Task: estimate the transition-state theory on r2SCAN+rVV10 result for the reaction [C6H5N]H* + LaCp3 → [C6H5N]La(C5H5)2* + CpH (LaCp3 = tris(cyclopentadienyl)lanthanum) at a full inhibitor layer of aniline (bound by aniline → C6H6N* + ½ H2; 4.5 per nm²), less one molecule per cell, on clean TiN(100) surface (10 Pa gas pressure, 1.78 nm² cell) (remark: not checked against measurements; from a constrained structure, not a true saddle; the final products' energy is unknown; with estimated vibrations).
Answer: log10 of the net rate per site in s⁻¹ at 150 °C, for this reaction in the absence of competing ones -24.2, log10 of the net rate per site in s⁻¹ at 250 °C, for this reaction in the absence of competing ones -19.8 and log10 of the net rate per site in s⁻¹ at 350 °C, for this reaction in the absence of competing ones -16.8

Q: What does transition-state theory on r2SCAN+rVV10 give for the reaction MoO2Cl2 → MoOCl2* + O* at a full inhibitor layer of aniline (bound by aniline → C6H6N* + H*; 4.5 per nm²) on bare C54-TiSi<sub>2</sub>(001) slab (10 Pa gas pressure, 1.57 nm² cell) (remark: not checked against measurements; from a constrained structure, not a true saddle; the product can fall back, so it assumes a further step that takes 1 s; the slab has a lower form; the top may be a constrained point on the way into the layer; with estimated vibrations)?
A: The log10 of the net rate per site in s⁻¹ at 250 °C, for this reaction in the absence of competing ones is -9.9 and the log10 of the net rate per site in s⁻¹ at 400 °C, for this reaction in the absence of competing ones is -8.1.

Task: estimate the HSE06-D3(BJ)//r2SCAN+rVV10 result for HfCl4 adsorbed on a full inhibitor layer of (dimethylamino)dimethyl(3,3,3-trifluoropropyl)silane (bound by SiMe2(C2H4CF3)(NMe2) + H* → SiC5H10F3* + C2H7N; 2.1 per nm²) on amorphous SiO<sub>2</sub> surface bearing 4.1 OH groups per nm² (A = 1.45 nm² per cell) (remark: not checked against measurements; one patch of a glass that a learned potential made; the slab has a lower form).
Answer: E<sub>ads</sub> of the molecule (negative = bound) -0.63 eV

Task: estimate the HSE06-D3(BJ)//r2SCAN+rVV10 result for the reaction [C2H5O]* + HfCl4 → Cl* + [C2H5O]HfCl3 at a full inhibitor layer of ethanol (bound by EtOH + OH* → C2H5O* + H2O; 3.4 per nm²) on Mo native oxide, modeled as a-MoO<sub>3</sub> with 4.1 OH/nm² (A = 1.46 nm² per cell) (remark: not checked against measurements; one patch of a glass that a learned potential made).
Answer: reaction energy from the separated reactants to the adsorbed products -1.01 eV and E(separated products) − E(separated reactants) 0.01 eV

Q: What does rev-vdW-DF2//r2SCAN+rVV10 give for tetrakis(dimethylamido)hafnium adsorbed on a full inhibitor layer of octylphosphonic acid (bound by OctPO3H2 → PC8H18O3* + ½ H2; 5.4 per nm²) on W(110) (clean surface) (A = 1.48 nm² per cell) (remark: not checked against measurements)?
A: The E<sub>ads</sub> of the molecule (negative = bound) is -0.54 eV.

Task: estimate the r2SCAN+rVV10 result for Mo(CO)6 adsorbed on a full inhibitor layer of octylphosphonic acid (bound by OctPO3H2 → PC8H18O3* + ½ H2; 5.9 per nm²), less one molecule per cell, on Mo(110) (clean surface) (A = 1.54 nm² per cell) (remark: the reference layer relaxed to a lower form).
Answer: shortest C–H distance between the molecule and an inhibitor (C in the molecule, H in the inhibitor) 2.72 Å, z-position of the precursor Mo relative to the top heavy atom of the undisturbed layer 2.2 Å and net Bader charge of the adsorbed molecule -0.10 e

Q: What does rev-vdW-DF2//r2SCAN+rVV10 give for the reaction Hf(NMe2)4 → HfC8H24N4(H)* (in which the surface's O-H bond parts, with what it took from the surface in brackets; Hf(NMe2)4 = tetrakis(dimethylamido)hafnium) at a full inhibitor layer of butyl(dimethylamino)dimethylsilane (bound by SiMe2(nBu)(NMe2) + H* → SiC6H15* + C2H7N; 2.5 per nm²) on amorphous HfO<sub>2</sub> surface bearing 6.7 OH groups per nm² (A = 1.19 nm² per cell) (remark: not checked against measurements; one patch of a glass that a learned potential made)?
A: The transition-state level, with the zero of energy at the separated reactants is 0.75 eV and the reaction barrier from the adsorbed state is 1.45 eV.

Task: estimate the transition-state theory on HSE06-D3(BJ)//r2SCAN+rVV10 (no better than guessing on published processes) result for the initial uptake of MoO2Cl2 with no inhibitor on Si(100)-(2×1), with one H on each dimer atom versus amorphous HfO2 with 6.7 OH per nm² (precursor at 10 Pa) (remark: r2SCAN+rVV10 missed its lab check on sticking probabilities; first steps on ideal surfaces, not a film's selectivity; one patch of a glass that a learned potential made; the limits are for a further step that takes 1 s or no time; this approach missed its lab check on selectivity; uptake on H-terminated Si may be too low).
Answer: lower limit of the log10 uptake rate ratio (H-terminated Si/HfO<sub>2</sub>) at 250 °C -8.7, lower limit of the log10 uptake rate ratio (H-terminated Si/HfO<sub>2</sub>) at 400 °C -7.6, lower limit of the log10 uptake rate ratio (H-terminated Si/HfO<sub>2</sub>) at 550 °C -6.8, upper bound of log₁₀ of the uptake rate on hydrogen-terminated silicon relative to HfO<sub>2</sub> at 250 °C -6.0, upper bound of log₁₀ of the uptake rate on hydrogen-terminated silicon relative to HfO<sub>2</sub> at 400 °C -5.7 and upper bound of log₁₀ of the uptake rate on hydrogen-terminated silicon relative to HfO<sub>2</sub> at 550 °C -5.4

Q: What does transition-state theory on optB88-vdW//r2SCAN+rVV10 give for the reaction [C7H5O2]* + HfCl4 → Cl* + [C7H5O2]HfCl3* at a full inhibitor layer of benzoic acid (bound by PhCOOH → C7H5O2* + ½ H2; 5.4 per nm²) on Cu(111) (clean surface) (10 Pa gas pressure, 1.48 nm² cell) (remark: not checked against measurements; an inhibitor lifts off the surface, over an unknown barrier; from a constrained structure, not a true saddle; includes a rearrangement of the surface; the top may be a constrained point on the way into the layer; with estimated vibrations)?
A: The k<sub>B</sub> T² d ln k/dT for the reaction from the adsorbed state at 250 °C is 1.90 eV, the base-10 logarithm of the unimolecular rate constant from the adsorbed state in s⁻¹ at 250 °C is -4.3 and the base-10 logarithm of the reactive sticking coefficient, 250 °C is -17.0.

Task: estimate the transition-state theory on optB88-vdW//r2SCAN+rVV10 result for the reaction N-H* + SiHCl3 → N-SiHCl2* + HCl on amorphous Si3N4 with 4.3 NH2 and 4.3 NH per nm² (1.16 nm² cell, gas at 10 Pa) (remark: r2SCAN+rVV10 missed its lab check on sticking probabilities; a lower path may exist; an adduct forms first, over the path's highest saddle; includes a surface proton's move; its edge-sharing tetrahedra may be unusually reactive; one patch of a glass that a learned potential made; the adsorbed by-product has given its proton to another atom; the slab has a lower form).
Answer: log10 of the net rate per site in s⁻¹ at 150 °C, for this reaction in the absence of competing ones 1.9, log10 of the net rate per site in s⁻¹ at 250 °C, for this reaction in the absence of competing ones 1.4, log10 of the net rate per site in s⁻¹ at 350 °C, for this reaction in the absence of competing ones 1.1 and log10 of the net rate per site in s⁻¹ at 450 °C, for this reaction in the absence of competing ones 0.8

Task: estimate the r2SCAN+rVV10 result for the reaction Ru(EtCp)2 → C14H17Ru* + H* (by C-H scission, and then H2O leaves to the gas; Ru(EtCp)2 = bis(ethylcyclopentadienyl)ruthenium) at a full inhibitor layer of 3-hexyne (bound by hexyne + H* → C6H11*; 2.8 per nm²) on Cu<sub>2</sub>O(100) with 5.6 bridging OH per 100 Å² (model for the native oxide on copper) (A = 1.43 nm² per cell) (remark: not checked against measurements).
Answer: reaction energy from the separated reactants to the adsorbed products 1.29 eV and E(separated products) − E(separated reactants) 1.18 eV

Task: estimate the transition-state theory on optB88-vdW//r2SCAN+rVV10 result for the reaction HfCl4 → HfCl3* + Cl* at a full inhibitor layer of N,N-dimethylaniline (bound by PhNMe2 → C8H10N* + ½ H2; 1.9 per nm²) on Ru(0001) (clean surface) (10 Pa gas pressure, 1.57 nm² cell) (remark: not checked against measurements; from a constrained structure, not a true saddle; the inhibitors move aside, over an unknown barrier; the top may be a constrained point on the way into the layer; with estimated vibrations).
Answer: base-10 logarithm of the unimolecular rate constant from the adsorbed state in s⁻¹ at 250 °C -0.2